HISS gives N_O point defect close to the interface of amorphous HfO2 on amorphous In2O3 (a-In2O3 side of interface 1, d = 5.5 Å) (remark: one site in one model; shallow levels aren't counted; includes a wider rearrangement of the stack; a lower state of another sort isn't counted) a thermodynamically stable charge state with E_F at the valence band maximum of amorphous In2O3 of 7 e and a most stable charge state when E_F lies at the CBM of a-In2O3 of 5 e.